Computed values

With GGA-PBEsol, we obtain for the (110) surface of CoAl7 (space group P2/m) (7.2 Å film) a mean NN distance of 2.579 Å, a film thickness t from the outermost nuclear positions of 6.410 Å and a closest atom–atom distance of 2.413 Å.
Calculations on Br substituting for Cl (next to 1 Mg and 2 Zn) in a sheet of Mg2ZnCl6 (1 in 18) with PBE+U yield a CBM depth below vacuum of 3.13 eV.
With LDA, we obtain for the (010) surface of orthorhombic HfTiGe<sub>2</sub> (space group Amm2, No. 38) (7.6 Å film) a work function of 4.12 eV.
With GGA-PBEsol, we obtain for the (100) surface of tetragonal BaSrRuO<sub>4</sub> (space group I4mm, No. 107) (7.8 Å film) a mean NN distance of 2.140 Å, a film thickness t from the outermost nuclear positions of 6.342 Å and a closest atom–atom distance of 1.895 Å.